ScInGaN3 [Imm2], neutral Ga-site vacancy (VGa), 30-atom supercell at -2.4% (001) epitaxial strain ({001} in tetragonal indexing), pure-element chemical potentials | LDA (remark: doubtful: it includes the strain energy of another functional's geometry) | E_f: 7.62 eV
Cu2Bi2Al2S3Cl8 [P63/m], two-dimensional (2D) nanosheet, 2-layer slab | PBE | electron affinity χ: 4.91 eV
(10-10) 4H-SiC surface, H-terminated 10.7 Å slab | LDA (remark: doubtful: it includes the strain energy of another functional's geometry) | E_surf with the bulk solid and H2 molecules as reference states: -0.154 J m-2
(100) KLaHf2O6 surface [I-42m], 8.5 Å thick film | r²SCAN+D3(BJ) | calculated energy gap: 4.15 eV
Co2NiSi6 [C2/m], Pt dopant on a Ni site (PtNi), 1 of 4 replaced | optB88-vdW | near-Fermi-level density of states (DOS, window half-width ≈ 0.4 eV): 0.253 states/eV per atom
BiSbI6 [R3], two-dimensional (2D) nanosheet, thickness 1 layer | GLLB-SC | calculated minimum vertical band gap: 3.811 eV
Pt10Tl2AsP [Pmmm] | LAK | near-Fermi-level density of states (DOS, window half-width ≈ 0.4 eV): 0.213 states/eV per atom
ordered InAs0.25Sb0.75 [Amm2] | PBE | volume per atom: 34.8 Å3/atom
SnPtSe4, two-dimensional (2D) nanosheet | revPBE | electron affinity χ: 4.45 eV
zincblende AlN, C dopant on a N site (CN), 1 of 27 replaced | HSE06+D3(BJ)-ATM | calculated largest spacing between adjacent energy levels near the Fermi level: 3.265 eV | calculated ε(lowest unoccupied) − ε(highest occupied): 0.000 eV | total spin moment per cell: 1 Bohr magnetons | largest single-site spin moment (m_max): 0.382 Bohr magnetons [lab value: undoped AlN (zincblende, F-43m): band gap 5.4 eV (0 K)]
Sr2Ca2Sb2O [Imm2], neutral Sr-on-Ca antisite (14-fold site), 35-atom cell, from the pure elements | PBEsol | E_f: 0.27 eV
Hf4Ni4PbSi3 [P-43m], neutral Hf-site vacancy (VHf) (site 1 of 2), 24-atom supercell | PBEsol | calculated ε(lowest unoccupied) − ε(highest occupied): 0.000 eV